DFT results

r2SCAN run on Nd₇ThB₄₈ (P4/mmm, #123) finished: width of the clear window above the lowest plasmon = 0.00 eV, width of the hyperbolic range of photon energy = 0.00 eV, chroma C* = 25, lightness L* = 45, redness a* = 13, yellowness b* = -21
r2SCAN+rVV10 run on SrCuPF (P4/nmm) finished: width of the clear window above the lowest plasmon = 0.37 eV, width of the hyperbolic range of photon energy = 1.38 eV, chroma C* = 13, lightness L* = 49, redness a* = -11, yellowness b* = -6
r2SCAN run on KNaCaCuO₂ (I4̄m2, #119) finished: width of the clear window above the lowest plasmon = 0.14 eV, width of the hyperbolic range of photon energy = 0.09 eV, chroma C* = 42, lightness L* = 51, redness a* = 34, yellowness b* = 26
r2SCAN run on Ag₆Al₇O₁₂ (P3̄1m, #162) finished: width of the clear window above the lowest plasmon = 0.50 eV, width of the hyperbolic range of photon energy = 1.14 eV, chroma C* = 7, lightness L* = 44, redness a* = -4, yellowness b* = -6
r2SCAN run on Cs₂LiCu₅Se₆ (P4₂/nnm, #134) finished: width of the clear window above the lowest plasmon = 0.00 eV, width of the hyperbolic range of photon energy = 0.00 eV, chroma C* = 25, lightness L* = 35, redness a* = 24, yellowness b* = -6
r2SCAN run on Cu5S2Cl3 (Cm) finished: width of the clear window above the lowest plasmon = 0.32 eV, width of the hyperbolic range of photon energy = 0.08 eV, chroma C* = 4, lightness L* = 32, redness a* = -2, yellowness b* = 4
r2SCAN run on Be₁₂GeB₆ (P1, #1) finished: width of the clear window above the lowest plasmon = 0.00 eV, width of the hyperbolic range of photon energy = 0.00 eV, chroma C* = 54, lightness L* = 55, redness a* = 53, yellowness b* = 11
r2SCAN+rVV10 run on ScZrN₂ (R3̄m, #166) finished: width of the clear window above the lowest plasmon = 0.37 eV, width of the hyperbolic range of photon energy = 0.00 eV, chroma C* = 75, lightness L* = 79, redness a* = 18, yellowness b* = 72